Formula & Space group & System & Method & Formation energy per atom [eV/atom] \\
\hline
strontium aluminum tantalum oxide (Sr$_2$AlTaO$_6$) & P4/mmm & relaxed from P4/mmm polymorph 1 & SevenNet-l3i5 (machine-learned potential) & -3.0 \\
cesium lithium zinc telluride (CsLiZnTe$_2$) & I$\bar{4}$m2 & - & PET-OMAD-S (machine-learned potential) & -0.9 \\